Calculations on trigonal Rb$_2$PtHgH$_6$ (space group #164) with r²SCAN+rVV10 yield a hole mass (in the ab plane) of 2.9 m_e and a hole mass (along c) of 0.37 m_e.
With r²SCAN+rVV10, we obtain for monoclinic Rb$_3$LiU$_2$S$_6$ (space group #12) a net magnetic moment of 0.33 μB/atom.